Simulation summary

At the r2SCANh level, AgZrNS in Pmn2₁ shows a net spin moment of 0.0 Bohr magnetons per atom. According to r2SCAN+rVV10, ScSiBi₄ in Cmcm has a net spin moment of 0.0 Bohr magnetons per atom. According to r2SCAN+rVV10, Au3SbSe4 in P21/m has a net spin moment of 0.0 Bohr magnetons per atom. At the r²SCAN level, LiFe₂Ge in Pmmn shows a net spin moment of 0.0 Bohr magnetons per atom. At the r²SCAN level, NbMn₃C in P4/nmm (remark: the magnetic order is undecided) shows a net spin moment of 0.0 Bohr magnetons per atom. According to r²SCAN, Pt₃RhO₅ in P2/m has a net spin moment of 0.0 Bohr magnetons per atom. At the r²SCAN level, Ta₂Ru₃ in I4/mmm (remark: the magnetic order is undecided) shows a net spin moment of 0.1 Bohr magnetons per atom. At the r2SCAN+rVV10 level, ordered Mg₀.₅Hg₀.₅Te in I4̄2d shows a net spin moment of 0.0 Bohr magnetons per atom. At the r²SCAN level, CrMn2Pd in Fm-3m shows a net spin moment of 1.2 Bohr magnetons per atom. At the r2SCAN+U level, Ni2SiO5 in P-1 (remark: the magnetic order is undecided) shows a net spin moment of 0.0 Bohr magnetons per atom. At the r²SCAN level, BaTaAg in P6₃/mmc shows a net spin moment of 0.0 Bohr magnetons per atom. At the r2SCAN+rVV10 level, YGeRuO₆ in P312 shows a net spin moment of 0.0 Bohr magnetons per atom. According to r2SCAN+rVV10, NaCuIn2Te4 in I-4 has a net spin moment of 0.0 Bohr magnetons per atom. At the r²SCAN level, Ru₃B in P6₃22 shows a net spin moment of 0.0 Bohr magnetons per atom. At the r²SCAN level, Li₂Sc₃P₃S in P3m1 shows a net spin moment of 0.0 Bohr magnetons per atom. At the r2SCAN+rVV10 level, As₉F in P3 shows a net spin moment of 0.0 Bohr magnetons per atom.